formula & symmetry & functional & remark & result \\
\hline
Co4NiCu & P-6 & LDA & - & elastic constant C13 146.4 GPa; elastic constant C33 458.8 GPa; elastic constant C44 89.70 GPa; largest spin moment on one atom 1.614 μB; magnetocrystalline anisotropy (positive for an easy axis) 0.047 meV/atom; magnetocrystalline anisotropy per volume (positive for an easy axis) 0.736 MJ/m³ \\
Hf2Al & I4/mmm & r²SCAN & - & elastic constant C13 109.6 GPa; elastic constant C33 138.6 GPa; elastic constant C44 119.2 GPa; Poisson's ratio (Hill average) 0.305; longitudinal speed of sound in a polycrystal 4.232 km/s; transverse speed of sound in a polycrystal 2.241 km/s \\
HfCd & P4/nmm & GGA-PBEsol & - & elastic constant C13 77.32 GPa; elastic constant C33 114.8 GPa; elastic constant C44 58.49 GPa; Poisson's ratio (Hill average) 0.312; longitudinal speed of sound in a polycrystal 3.550 km/s; transverse speed of sound in a polycrystal 1.854 km/s \\
MnRuP & P-62m & GGA-PBEsol & not the ground state & elastic constant C13 159.1 GPa; elastic constant C33 290.8 GPa; elastic constant C44 108.8 GPa; largest spin moment on one atom 3.302 μB; Poisson's ratio (Hill average) 0.309; longitudinal speed of sound in a polycrystal 6.289 km/s \\
Sc3PtMn2 & P4/mmm & r²SCAN & - & elastic constant C13 59.08 GPa; elastic constant C33 106.5 GPa; elastic constant C44 48.76 GPa; largest spin moment on one atom 3.923 μB; Poisson's ratio (Hill average) 0.290; longitudinal speed of sound in a polycrystal 4.503 km/s \\
Cs2YScTe4 & P-3m1 & r²SCAN & - & elastic constant C13 18.30 GPa; elastic constant C33 58.43 GPa; elastic constant C44 18.98 GPa; Poisson's ratio (Hill average) 0.254; longitudinal speed of sound in a polycrystal 3.281 km/s; transverse speed of sound in a polycrystal 1.884 km/s \\
Hf2VIn & P4/mmm & N12 & - & elastic constant C13 101.7 GPa; elastic constant C33 141.7 GPa; elastic constant C44 84.12 GPa; Poisson's ratio (Hill average) 0.308; longitudinal speed of sound in a polycrystal 4.131 km/s; transverse speed of sound in a polycrystal 2.177 km/s \\
Ni5Cu & P-6m2 & r²SCAN & - & elastic constant C13 111.1 GPa; elastic constant C33 357.4 GPa; elastic constant C44 60.37 GPa; largest spin moment on one atom 0.770 μB; Poisson's ratio (Hill average) 0.312; longitudinal speed of sound in a polycrystal 5.743 km/s \\
MnGaAl & P42/mmc & r²SCAN & - & elastic constant C13 43.36 GPa; elastic constant C33 291.3 GPa; elastic constant C44 64.84 GPa; largest spin moment on one atom 2.378 μB; Poisson's ratio (Hill average) 0.223; longitudinal speed of sound in a polycrystal 5.924 km/s \\
CuAu-ordered copper gallium disulfide & - & GGA-PBEsol & - & elastic constant C13 74.24 GPa; elastic constant C33 118.9 GPa; elastic constant C44 49.59 GPa; Poisson's ratio (Hill average) 0.324; longitudinal speed of sound in a polycrystal 5.573 km/s; transverse speed of sound in a polycrystal 2.846 km/s \\
TiCuAl2 & P4/mmm & r²SCAN & - & elastic constant C13 101.5 GPa; elastic constant C33 176.5 GPa; elastic constant C44 119.1 GPa; Poisson's ratio (Hill average) 0.250; longitudinal speed of sound in a polycrystal 7.009 km/s; transverse speed of sound in a polycrystal 4.048 km/s \\
Ti2Au2AlTl & P-4m2 & GGA-PBEsol & - & elastic constant C13 99.07 GPa; elastic constant C33 166.5 GPa; elastic constant C44 56.01 GPa; Poisson's ratio (Hill average) 0.330; longitudinal speed of sound in a polycrystal 4.255 km/s; transverse speed of sound in a polycrystal 2.144 km/s \\
Ga4BP5 & I-4m2 & r²SCAN & - & elastic constant C13 64.95 GPa; elastic constant C33 175.0 GPa; elastic constant C44 76.96 GPa; Poisson's ratio (Hill average) 0.228; Vickers hardness (empirical estimate) 9.843 GPa; longitudinal speed of sound in a polycrystal 6.783 km/s \\
Na2BeSnP2 & P3m1 & N12 & - & elastic constant C13 11.69 GPa; elastic constant C33 59.21 GPa; elastic constant C44 6.75 GPa; Poisson's ratio (Hill average) 0.281 \\
TiAu2 & P6/mmm & GGA-PBEsol & - & elastic constant C13 70.58 GPa; elastic constant C33 350.2 GPa; elastic constant C44 22.82 GPa; Poisson's ratio (Hill average) 0.387; longitudinal speed of sound in a polycrystal 3.978 km/s; transverse speed of sound in a polycrystal 1.710 km/s \\
Ba2MgS3 & P-3m1 & GGA-PBEsol & - & elastic constant C13 39.51 GPa; elastic constant C33 89.23 GPa; elastic constant C44 34.46 GPa; Poisson's ratio (Hill average) 0.314; longitudinal speed of sound in a polycrystal 4.474 km/s; transverse speed of sound in a polycrystal 2.331 km/s \\